Calculated properties

F1 Hf1 N1 (P21/c, monoclinic) by GW (G₀W₀@r2SCAN) => computed VBM–CBM gap 4.02 eV
Se10 Ti5 V1 (P-1, triclinic) by r²SCAN => formation enthalpy -1.30 eV/atom